DFT (PBEsol) run on Ge₃Si [P3m1], (0001) in-plane biaxial strain of -4.5%, no out-of-plane cell relaxation finished: ΔE vs. the undeformed cell = 60.07 meV/atom, direction-averaged in-plane stress σip (positive for tension) = -10.68 GPa
TPSS run on GaAlPSb [Pmm2], under uniaxial strain of -2.4% in the [010] direction finished: ΔE vs. the undeformed cell = 5.070 meV/atom, uniaxial tensile stress (negative in compression) = -2.603 GPa
DFT (PBE) run on zincblende GaSb, under uniaxial strain of -2% in the [001] direction finished: ΔE vs. the undeformed cell = 1.889 meV/atom, uniaxial tensile stress (negative in compression) = -1.007 GPa
AM05 run on GaBPSb [P3m1], under uniaxial strain of -4.5% in the [0001] direction, other dimensions fixed finished: ΔE vs. the undeformed cell = 30.44 meV/atom, uniaxial tensile stress (negative in compression) = -11.73 GPa